Calculated properties

Q: What does HSEsol give for Ir1 La1 Zn1 (P6̄m2) (+2.4% uniaxial strain along [1-100], other dimensions held)?
A: The density of states within about 0.2 eV of the Fermi level is 0.405 states/eV per atom, the mean Fermi velocity is 5.060 10⁵ m/s, the energy relative to the unstrained cell is 5.198 meV/atom and the uniaxial stress, positive in tension is 3.050 GPa.